Computed values

reconstructed α-cristobalite SiO2(101) bearing NH2, after substitution of 0.6 NH2/nm² by F, reaction NH2(surface) + HF(g) → F(surface) + NH3(g), 1.63 nm² cell | r2SCAN+rVV10 (remark: not checked against measurements; the surface is metastable, as it has a lower form) | cumulative average reaction energy up to this coverage, starting from zero: -0.82 eV
AlN in the flat-layer P6_3/mmc-type hexagonal structure (planarity imposed), with Zn on 16.7% and Zr on 16.7% of cation sites, clamped to the wurtzite phase's (0001) plane at -3% biaxial strain, one quasi-random Al32Zn8Zr8N48 cell | r2SCAN meta-GGA (remark: not checked against measurements) | a lattice parameter: 3.128 Å | c lattice parameter: 5.148 Å
zero-bias junction of w-Al0.86B0.14N(0001) with Nb-terminated NbN(111) on both sides, 8 cation planes thick, ordered alloy with zigzag chains of the rarer cation, rock-salt NbN strained to fit the film, single domain | r2SCAN+rVV10 (remark: not checked against measurements; an electrode reconstructed; an interface reacted) | out-of-plane electric field in the film (negative when opposite to the polarization): 2.5 MV/cm
diamond(100)-(2×1), with one H on each dimer atom, etch step (*C)2(*CH)CH + H2O(g) → (*C)2(*CH)C(OH) + H2(g) (H2O replacing H), 1.01 nm² cell | RPBE//r2SCAN+rVV10 (remark: not checked against measurements) | binding energy of the reactant to the surface (negative if bound): 0.06 eV | relative energy of the separated products (separated reactants = 0): 1.07 eV | ΔE_rxn from isolated reactants to adsorbed products (before desorption): 1.08 eV | energy required to desorb the volatile reaction product: -0.01 eV
aqueous cleavage of the Zn-O bond of Zn(OH)(H2O)2-OSn(OH)3 (a cluster model of an oxide of In, Ga, Zn or Sn, such as IGZO or ITO) by HF with H3O⁺, 3 further explicit waters, etchant at 1 mol/L, its parts already together, a path on which the metal first binds the new group | B3LYP-D4/C-PCM (remark: this method missed its lab check; the metal has fewer neighbors than in many solids, so may react far more easily than its film; the metal may hold too few waters; ωB97M-V's barriers on metals are below measured ones; forms with a further bridge, which can be much lower, were left out) | Gibbs free energy at 25 °C of the upper point relative to the lower point (points taken from the ωB97M-V barrier): 29.0 kJ/mol
Na2Si2O5 glass, one He atom, at one cell's lowest site, centred 2.31 Å from the nearest atom of the undisturbed glass, closest contact He to Na 2.35 Å, at rest | r2SCAN+rVV10 (remark: a learned potential made the glass) | guest harm. vib. freq. (highest, glass fixed): 240 cm^-1 | 2nd largest harmonic wavenumber of the guest species with the host immobilized: 180 cm^-1 | rigid-host harmonic frequency ω of guest mode 3 (in descending order of frequency): 90 cm^-1
gaseous MoF3Cl3, name: trichlorotrifluoromolybdenum | binary-encounter-Bethe (BEB) theory on G0W0 levels//ωB97X-D3(BJ) (remark: not checked against measurements) | maximum total EI cross section: 17.3 Å² | peak position of the electron-impact ionization cross section: 86 eV
a 6-atom Mn cluster on bare θ-TaN(0001), ending in Ta, lowest form found, unreacted with the surface | r2SCAN+rVV10 (remark: this method missed its lab check; a larger cell may hold a lower, longer shape; the program warned about an electronic state; the slab's magnetism may be an artefact; a cluster changed between flat and heaped in this method; its magnetic state differs between methods) | Eb/n relative to isolated adatoms (positive = attractive): 0.07 eV | energy cost of splitting off one atom as an isolated adatom: 0.46 eV | energy released per atom on forming the adsorbed cluster from free gas-phase atoms (positive if exothermic): 3.67 eV | energy cost of dividing into two surface-bound clusters with 4 and 2 atoms: 0.92 eV | energy cost of dividing into two surface-bound clusters with 3 and 3 atoms: 0.17 eV
freestanding HfO2 membrane with (100) faces and 6 cation layers, derived from the polar oIII polymorph (Pca2_1), polar axis c, with 2 × (O replaced by NH) on each face per 25 Å² cell | LDA on r2SCAN+rVV10 geometries (remark: not checked against measurements; the bare film is only metastable) | E_sub per O replaced by NH (referenced to the clean slab, NH3 consumed, H2O formed, negative if favored): 0.924 eV
SiO2/4H-SiC stack with (0001) and (000-1) interfaces (model 4), regular C-C bond with added 2 H (charge 0; 0.6 Å into the 4H-SiC from the interface at the Si face (0001) of 4H-SiC; nearest its centre are C at 0.4 Å, H at 1.1 Å and C at 1.3 Å) in a stack | PBEsol on HSE06 geometries (remark: atoms' shifts narrowly missed their lab check; one small model of the interface; the named bond stays whole, and another breaks) | initial-state Si 2p BE with the defect minus that without it, for one atom 4.0 Å from the defect center: 0.02 eV
bare Si0.75Ge0.25(001)-2×1, band of the wag of PH2 bonded to Si (one mode per cell) at the reacting site after the step PH3(g) → PH2* + H* (at the two atoms of one dimer (bare Si and bare Si)), 2.4 nm² cell | r2SCAN+rVV10 (remark: not checked against measurements; the product may have lower forms) | IR intensity per cell with the field normal to the surface: 1.3 km/mol
AlH(CH3)2 on Al-terminated Ni2Al3(10-11) | RPBE//rev-vdW-DF2 (remark: the same calculation in rev-vdW-DF2 missed its lab check) | binding energy to the surface (negative if bound): -1.33 eV | formation energy (reference species: Al(s), CH4(g), H2(g)): 0.48 eV
Ir(111) with fcc-site O at one-quarter-monolayer coverage in a (2×2) arrangement, band of the scissor of CH2 bonded to two C (the lower in wavenumber of 2 such; one mode per cell) at the reacting site after the step Ru(EtCp)2 → C14H17Ru* + H* (Ru(EtCp)2 dissociates at a C-H bond of an ethyl's CH3), 1.0 nm² cell | rev-vdW-DF2 (remark: such values missed their lab check in r2SCAN+rVV10; the product may have lower forms) | harmonic frequency: 1347 cm^-1
4H-silicon carbide, P_C-Ti_Si complex, 4H polytype, charge 0, spin 1/2, on the quasi-cubic site of C and the quasi-cubic site of Si, about Cs symmetry, nucleus: Ti with 4 C at 1.97 to 2.40 Å, 1 P at 2.36 Å and 1 Si at 2.63 Å, part of the defect and with the most spin | HSE06 hybrid DFT (remark: not fully relaxed) | net spin within the atom's Voronoi cell: 0.720 electrons | atomic s spin population ρs (PAW sphere): 0.006 electrons | p contribution to the site's PAW-sphere spin magnetisation: 0.005 electrons | atomic d spin population ρd (PAW sphere): 0.657 electrons
a-InGaZnO4 (cooling rate 3 K/ps), Zn atom (bonded to 5 O; 2.54 Å from the defect) at interstitial H (charge +1; as a hydroxyl; nearest metals Ga at 2.2 Å, Zn at 2.4 Å, Zn at 2.4 Å, Zn at 2.5 Å and In at 2.7 Å) | HSE06 on r2SCAN geometries (remark: such values missed their lab check; a learned potential made the glass) | ⁶⁷Zn quadrupole coupling constant (C_Q): -11.3 MHz
clean Al(111), N atom (bonded to 2 C and Si) of intact adsorbed SiMe2(NMe2)2, coverage 0.91 per nm² | r2SCAN ΔSCF on r2SCAN+rVV10 geometries (remark: not checked against measurements; the hole is probably overscreened in this small cell; a charge-transfer final state, so the main line may lie higher) | vacuum-referenced N 1s binding-energy shift (work function of the adsorbate-free surface added) vs. gas-phase SiMe2(NMe2)2 (N bonded to 2 C and Si): 0.71 eV | final-state (screening) part of the N 1s shift (relative to N bonded to 2 C and Si in gaseous SiMe2(NMe2)2, after adding the adsorbate-free surface's work function): -0.98 eV
wurtzite GaN (P63mc), Pb on Ga's site, charge -1, no free-carrier scattering, 1e20 defects/cm³ | HSE06 (partly with r2SCAN force constants) + T-matrix and Boltzmann transport (remark: the same calculation in r2SCAN missed its lab check on dopants that give free carriers; the defect's scattering is probably a little low) | mean phonon scattering rate at 1 THz due solely to defect-induced IFC changes: 0.19 ns⁻¹ | mean phonon scattering rate at 1.5 THz due solely to defect-induced IFC changes: 1.1 ns⁻¹ | mean phonon scattering rate at 2 THz due solely to defect-induced IFC changes: 5.2 ns⁻¹ | mean phonon scattering rate at 3 THz due solely to defect-induced IFC changes: 130 ns⁻¹ | mean phonon scattering rate at 4 THz due solely to defect-induced IFC changes: 84 ns⁻¹ | mean phonon scattering rate at 6 THz due solely to defect-induced IFC changes: 55 ns⁻¹
amorphous In-Ga-Zn oxide (In:Ga:Zn = 1:1:2), O atom (neighbours Zn at 1.83 Å (which has 3 O), Ga at 1.86 Å (4 O), Ga at 1.91 Å (4 O); 3.4 Å from the defect) at an O vacancy (charge +2; the missing O was bonded to 2 In and 2 Zn; nearest metals Zn at 1.8 Å, In at 2.3 Å, In at 2.3 Å, Zn at 2.8 Å and Ga at 3.3 Å), 1 eV broadening, energy scale calibrated to ZnO's measured peak | LAK with a full core hole on r2SCAN geometries (remark: such values missed their lab check; a learned potential made the glass) | E_onset (O K-edge, σ = 0.25 Mb): 532.26 eV | E_centroid (O K-edge XAS, 528–548 eV): 538.97 eV | photon energy of the 1st of 2 absorption maxima at the oxygen K edge: 537.0 eV | absorption peak position E_peak at the O K edge (peak 2 of 2): 538.9 eV
single Fe atom on free-standing monolayer 1H-MoSe2 with a V_MoSe6 vacancy complex (one Mo and its six Se neighbours missing) | rev-vdW-DF2 on r2SCAN+rVV10 geometries (remark: the same calculation in r2SCAN+rVV10 missed its lab check; the empty opening is metastable; a lower state that displaces an atom of the sheet isn't counted) | Eb at the lowest-energy site, relative to the free atom (positive = bound): 5.44 eV | energy of the most strongly bound site measured from the adatom state on the pristine sheet: -3.59 eV
θ-alumina (C2/m), F_O-N_O complex, charge +1, spin 1/2, on the O site with 3 Al at a mean 1.83 Å and the O site with 3 Al at a mean 1.79 Å, about C1 symmetry, nucleus: Al with 4 O at 1.86 to 1.99 Å and 1 N at 1.88 Å, 1.88 Å from the atom with the most spin | HSE06 hybrid DFT (remark: the isotropic part lacks core polarization) | smallest-magnitude principal value of the ²⁷Al hyperfine tensor: -32.2 MHz | intermediate-magnitude principal value of the ²⁷Al hyperfine tensor: -33.3 MHz | largest-magnitude principal value of the ²⁷Al hyperfine tensor: -34.8 MHz
freestanding monolayer h-BN, recoil ejection of N from the surface, kick along the outward normal to the N atom, which has 3 N-B bonds to the surface and is outermost, 4.06 nm² cell at 0 K | r2SCAN molecular dynamics (remark: not checked against measurements) | outward kinetic energy of the emitted nitrogen atom far from the surface, estimated for a recoil of 20.66 eV: 1.25 eV | outward kinetic energy of the emitted nitrogen atom far from the surface, estimated for a recoil of 21.55 eV: 3.14 eV | outward kinetic energy of the emitted nitrogen atom far from the surface, estimated for a recoil of 23.46 eV: 6.11 eV
monoclinic (P21/c) Hf0.5Zr0.5O2 with Sr on 3.12% of the cation sites and compensating vacancies on 1.56% of the O sites, clamped to the polar phase's (111) plane at +1% biaxial strain, in its own lowest orientation, one quasi-random Zr16Hf15SrO63 cell | r2SCAN+rVV10 | half the trace of the in-plane stress tensor (tensile positive): -4.9 GPa
zinc blende aluminum arsenide (F-43m), O_As-H_i complex, charge +2, Cs symmetry, local vibrational mode: the 4th highest of 7 | r2SCAN meta-GGA | fraction of the mode's kinetic energy localized on the defect's O atom: 0.68 | mode kinetic energy fraction on Al at 1.93 Å from the defect O atom (higher value of 2 such neighbors): 0.12 | mode kinetic energy fraction on Al at 1.93 Å from the defect O atom (lower value of 2 such neighbors): 0.12 | fraction of the mode's kinetic energy localized on the defect's H atom: 0.02 | vibration angle of the defect's O atom from a ⟨110⟩ direction: 0 degrees
excess V atom in non-crystalline Si3N4, charge 0, mean over cells | r2SCAN+rVV10 on r2SCAN geometries (remark: not checked against measurements; a learned potential made the glass; the guest binds to a flaw of the glass in some cells; a lower path may be missing) | Em (10 Å, from lowest-energy site): 3.63 eV